Computed values

PBE0-D3(BJ)//ωB97X-D3(BJ) predicts that the gas-phase protolysis Rh(hfac)(CO)2 + HN(CH3)2 → Rh(N(CH3)2)(CO)2 + Hhfac (Hhfac: hexafluoroacetylacetone (enol), hfac: hexafluoroacetylacetonate) (remark: the same calculation in ωB97M-V missed its lab check on transition metals' reaction enthalpies) has a heat of reaction ΔH at 298 K of 139.8 kJ/mol. r2SCAN+rVV10 on rescaled r2SCAN geometries predicts that S bound to the Si vacancy in hexagonal VSi2 [P6222] (5 V and 7 Si around the S atom, energy to form the vacancy counted, S2 gas as the S source, removed Si placed in a pure Si reservoir) (remark: not checked against measurements) has an energy of solution ΔE_sol (ZPE not included) of 0.03 eV and an E_sol incl. r2SCAN ZPE of 0.06 eV. transition-state theory on PBEsol with r2SCAN+rVV10's prefactor predicts that a single Al adatom at an A step (with a square microfacet) of Re(0001) (remark: the same calculation in r2SCAN+rVV10 missed its lab check on barriers) has a terrace hopping rate per path at 25 °C of 3.3e+10 s⁻¹ and a terrace hopping rate per path at 100 °C of 8.4e+10 s⁻¹. LDA on r2SCAN+rVV10 geometries predicts that a free-standing ZrO2 slab (parent phase: tetragonal P42/nmc, orientation: (110), cation layers: 6) (3.6 × 3.6 × 5.2 Å cell setting, surface peroxide formed by adding 1 O per face per 26 Å² cell) (remark: not checked against measurements; the bare film is only metastable; it may have no barrier to the lower form; only metastable) has an energy to add oxygen from O2 to the adsorbate-free film as peroxide, per added atom (negative if downhill) of -0.596 eV.